Task: estimate the transition-state theory with Eckart tunneling on ωB97M-V//ωB97X-D3(BJ) result for the gas-phase reaction MoOF4 + SiH(NH2)3 → MoH(OSi(NH2)3)F4 (second reactant: a molecular model of a hydride on nitride; surface modeled: silicon nitride) (remark: not checked against measurements; another of the model's groups binds in the highest saddle, which may lie too low).
Answer: log10 of the bimolecular rate constant in cm³/(molecule·s) at 100 °C (high-pressure limit) -26.0, log10 of the bimolecular rate constant in cm³/(molecule·s) at 200 °C (high-pressure limit) -23.9, log10 of the bimolecular rate constant in cm³/(molecule·s) at 300 °C (high-pressure limit) -22.5 and log10 of the bimolecular rate constant in cm³/(molecule·s) at 400 °C (high-pressure limit) -21.5

Q: What does r2SCAN+rVV10//rev-vdW-DF2 give for the reaction SiI* + H* → HI* + Si* on Si-terminated hexagonal MoSi2(10-11) (remark: the same calculation in rev-vdW-DF2 missed its lab check; no saddle was found on the path)?
A: The maximum energy along the proposed reaction path, relative to the separately adsorbed reactants is 1.92 eV.

Task: estimate the r2SCAN with semicore states result for a Ga atom (bonded to 5 O at 1.89 to 1.97 Å) (the higher in coupling of 2 such) in amorphous Ga-Zn oxide (Ga:Zn = 5:1) (defect-free, quenched sample 1) (remark: such values missed their lab check; a learned potential made the glass).
Answer: quadrupole interaction constant C_Q of the ⁷¹Ga nucleus 14.7 MHz

Q: What does ωB97X-D3(BJ) give for gaseous WCl5(NCMe)⁺ (singlet, cation of: (acetonitrile)pentachlorotungsten)?
A: The net atomic charge of tungsten in the Hirshfeld scheme is 0.63 e, the algebraically smallest Hirshfeld charge of an individual chlorine atom is -0.01 e, the Hirshfeld charge of the most positive chlorine atom is 0.08 e and the Hirshfeld charge on the acetonitrile ligand is 0.33 e.

Q: What does transition-state theory on r2SCAN+rVV10 give for tetraisopropoxohafnium adsorbed on Mo(110) (clean surface) (1.54 nm² periodic slab model)?
A: The Arrhenius E<sub>des</sub> for intact molecular desorption at 250 °C is 3.73 eV, the base-10 logarithm of the Arrhenius A factor for non-dissociative desorption in s⁻¹ at 250 °C is 22.6, the log10 of the molecular desorption rate constant in s⁻¹ at 150 °C is -21.9, the log10 of the molecular desorption rate constant in s⁻¹ at 250 °C is -13.4, the log10 of the molecular desorption rate constant in s⁻¹ at 350 °C is -7.6 and the log10 of the molecular desorption rate constant in s⁻¹ at 450 °C is -3.5.

Q: What does LC-ωPBE-D3(BJ)/SMD//B3LYP-D4 with no outer waters and a literature proton hydration energy give for the aqueous half-reaction [CuF(H2O)5]⁺ + e⁻ ⇌ [CuF(H2O)2] + 3 H2O (remark: the same calculation in ωB97M-V/SMD missed its lab check; the method's mean absolute error on like measurements is 0.44 V)?
A: The standard potential E° vs. SHE is 0.62 V.

Q: What does r2SCAN+rVV10 give for wurtzite GaN with Mg on 8.33% of the cation sites and Ta on 4.17% of the cation sites (stress-free, one quasi-random Ga42Mg4Ta2N48 cell) (remark: not checked against measurements)?
A: The cell parameter a is 3.203 angstrom and the c-axis length is 5.191 angstrom.

Task: estimate the r2SCAN on r2SCAN+rVV10 geometries result for a C atom (bonded to H and 2 N) of intact adsorbed imidazole on OH-terminated amorphous Al<sub>2</sub>O<sub>3</sub> (7.2 OH nm⁻²) (adsorbate coverage of 0.90 per nm²) (remark: one small patch, and a learned potential made the glass; the surface is metastable, as it has a lower form).
Answer: ground-state Bader charge of C 1.04 e, QTAIM charge of C in the presence of the core hole, including the hole's charge -0.16 e and Bader electron gain ΔN of the adsorbate in response to core ionization (overestimates the transferred charge) 0.13

Task: estimate the optB88-vdW//rev-vdW-DF2 result for NH<sub>3</sub>* on Ru(10-11) (remark: the same calculation in rev-vdW-DF2 missed its lab check).
Answer: adsorbate binding energy (negative = attractive) -1.22 eV

Task: estimate the rev-vdW-DF2 on r2SCAN+rVV10 geometries result for one W atom on free-standing monolayer 1T-HfS2 with two S vacancies, one in each face and as close as they can be (remark: not checked against measurements).
Answer: trans-sheet penetration energy barrier measured from the as-landed position 1.39 eV

Q: What does r2SCAN+rVV10//rev-vdW-DF2 give for CN adlayer on Si-terminated MnP-type RhSi(011) (b < a < c) (periodic surface cell of 1.58 square nanometres) (remark: not checked against measurements; the surface itself rearranges; lies above a mixture of thinner and denser layers in rev-vdW-DF2)?
A: The average formation energy ΔE<sub>form</sub> per adsorbed species at 8.8 adsorbates/nm², with gaseous CH<sub>4</sub>, NH<sub>3</sub> and H<sub>2</sub> as references is 3.08 eV.

Task: estimate the r2SCAN on PBEsol geometries result for structurally amorphous CaSi<sub>2</sub> (quenched from the melt) (remark: a learned potential made the glass).
Answer: DOS at the Fermi level 0.20 states/(eV atom) and energy above the R-3m crystal 0.200 eV/atom